Simulation summary

Formula  Space group  System  Functional  Result
NaNbO2  P-6m2  -  HSE06 hybrid DFT  ΔE_f -2.3 eV atom⁻¹
Ta8V  I4/mmm  -  PET-OMat-S (machine-learned potential)  stiffness matrix element C44 35.23 GPa; VRH Poisson's ratio 0.411; polycrystalline longitudinal sound velocity 3.872 km s⁻¹; polycrystalline transverse sound velocity 1.505 km s⁻¹; Θ_D (elastic) 194.6 K
LiAgCu4Ga2S8  Amm2  at 15 GPa  GGA-PBEsol  electronic density of states near the Fermi level (within about 0.4 eV) 0.490 states/eV per atom
ZrPtGe  Pnma  -  LAK  electronic density of states near the Fermi level (within about 0.4 eV) 0.229 states/eV per atom